Simulation summary

ωB97M-V//r2SCAN+rVV10 predicts that the etch step CF3I(g) → CF3 (on 1 O and 2 Sr) + I (on 2 Sr), with the surface's Ti-O, Sr-O and Sr-O parted (CF3I breaking its C-I bond) on pristine tetragonal SrTiO3(001) with SrO termination (surface unit cell of 1.21 nm²) (remark: not checked against measurements) has an adsorption energy before reaction (negative if bound) of -0.80 eV and a reaction energy (from the separated reactants to the product) of -3.76 eV.
optB88-vdW on rev-vdW-DF2 geometries gives an ordered monolayer of the phosphonic acid C11H25O4P (R-PO(OH)2 → RPO3H* + H*, R = 11-hydroxyundecyl, H* on a surface anion) on unmodified ZrO2(-111) in the monoclinic phase (remark: not checked against measurements; a small difference, which magnifies errors; at one density or more, a proton has passed between the heads, so the equation gives their average form; at one density or more, protons moved, so the layer isn't quite the equation's product) a reaction energy per added molecule (on going from 2.25 to 4.51 per nm², negative if favourable) of -3.4 eV.